Computed values

According to r2SCAN + a Boltzmann size-effect model, intermetallic Al3Ir in P63/mmc (single-crystalline, (10-10) top surface, I ∥ [-12-10], specularity parameter p = 0 at all surfaces) (remark: not checked against measurements; its bulk resistivity comes from a calculation that missed its lab check; the lattice has imaginary phonons at 295 K in one or more functionals) has a thin-film resistivity at 295 K and 5 nm thickness of 62.6 μΩ·cm, a thin-film resistivity at 295 K and 10 nm thickness of 46.4 μΩ·cm and a thin-film resistivity at 295 K and 20 nm thickness of 36.2 μΩ·cm.